Computed values

IrO2 (space group P42/mnm) was studied in HSEsol, where its density of states within about 0.4 eV of the Fermi level equals 0.360 states/eV per atom.

The neutral N vacancy (VN) in ZrWN (space group No. 129) (24-atom cell) was studied in r2SCAN+D3(BJ)-ATM, where its density of states within about 0.4 eV of the Fermi level equals 0.727 states/eV per atom.

The neutral Zn vacancy (VZn) in Cd₂Zn₂S₃Se (space group No. 38) (32-atom cell, from the pure elements) was studied in DFT-HSE06 (remark: doubtful: it includes the strain energy of another functional's geometry), where its formation energy equals 5.0 eV.

Within DFT-PBEsol, a neutral Al interstitial in Au3GaAl2 (space group P21/m) (24-atom cell) is found to have a density of states within about 0.4 eV of the Fermi level of 0.235 states/eV per atom.

Within DFT-r2SCAN, SnPb₅S₃Te₂Se (space group No. 8) is found to have a formation energy of -0.5 eV per atom.

Within DFT-PBEsol, V₃Pd₄ (space group No. 65) is found to have a density of states within about 0.4 eV of the Fermi level of 0.888 states/eV per atom.

Within vdW-DF-C09, LaFeCoB₂(1 0 0) surface (space group No. 119) (7.3 Å film) is found to have a density of states within about 0.2 eV of the Fermi level of 0.654 states/eV per atom.

Within PET-OMAD-S (machine-learned potential), V7PbAl4C4 (space group Cm) (close pair) is found to have an interaction energy of the pair (negative for attraction) of -1.888 eV.

A substitutional P impurity at the Se site (PSe) in Sc₂S₂Se (space group No. 71) (1 in 7) was studied in DFT-PBEsol, where its substitution energy equals 2.2 eV.

Within rVV10, a sheet of Zr2TaS6 (space group C2/m) (2 layers) is found to have a density of states within about 0.2 eV of the Fermi level of 0.369 states/eV per atom.

In₄GeS₃(1 0 0) surface (space group No. 59) (8.3 Å film) was studied in DFT (LDA), where its density of states within about 0.2 eV of the Fermi level equals 0.495 states/eV per atom.

Within r2SCAN+SOC, RuIr₄Co₃ (space group No. 123) is found to have a net magnetic moment of 0.9 μB per atom.